DFT results

| compound | space group | system | functional | result |
|---|---|---|---|---|
| CaBi2O4 | Fd-3m | - | r²SCAN | Poisson's ratio (Hill average) 0.363; longitudinal speed of sound in a polycrystal 4.597 km/s; transverse speed of sound in a polycrystal 2.134 km/s; elastic Debye temperature 275.3 K |
| C15 ScIr2 | Fd-3m | on the lattice of UIr2 | r²SCAN | Poisson's ratio (Hill average) 0.293; longitudinal speed of sound in a polycrystal 4.598 km/s; transverse speed of sound in a polycrystal 2.486 km/s; elastic Debye temperature 316.3 K |
| cubic KB6 | Pm-3m | - | r²SCAN | Poisson's ratio (Hill average) 0.184; longitudinal speed of sound in a polycrystal 11.20 km/s; transverse speed of sound in a polycrystal 6.971 km/s; elastic Debye temperature 1039 K |
| CaInBr6 | Fm-3m | - | DFT-LDA | Poisson's ratio (Hill average) 0.383 |
| cubic ordered GaAs0.75P0.25 | P-43m | - | GGA-PBEsol | Poisson's ratio (Hill average) 0.242; Vickers hardness (empirical estimate) 6.891 GPa; longitudinal speed of sound in a polycrystal 5.157 km/s; transverse speed of sound in a polycrystal 3.007 km/s; elastic Debye temperature 354.5 K |
| Ba2ZrTaO6 | Fm-3m | - | HSE | Poisson's ratio (Hill average) 0.276; longitudinal speed of sound in a polycrystal 6.353 km/s; transverse speed of sound in a polycrystal 3.532 km/s; elastic Debye temperature 484.0 K |
| cubic Ti3Mo5 | Im-3m | at the lattice parameters of V3Mo5 | GGA-PBEsol | Poisson's ratio (Hill average) 0.423; longitudinal speed of sound in a polycrystal 5.952 km/s; transverse speed of sound in a polycrystal 2.173 km/s; elastic Debye temperature 302.1 K |
| half-Heusler TiNiPb | - | - | DFT-LDA | Poisson's ratio (Hill average) 0.303; longitudinal speed of sound in a polycrystal 4.849 km/s; transverse speed of sound in a polycrystal 2.577 km/s; elastic Debye temperature 331.4 K |